{"formula": "BiBa2O3F", "sg": "P4/nmm", "xc": "rMGGAC", "computed minimum direct band gap [eV]": 1.590}
{"formula": "NaAgTlAlS4", "sg": "I-4", "case": "on the lattice of CuAgTlAlS4", "xc": "HSE06", "computed minimum direct band gap [eV]": 2.638, "directional harmonic mean hole mass ⟨1/m_h*⟩⁻¹ [mₑ]": 1.234}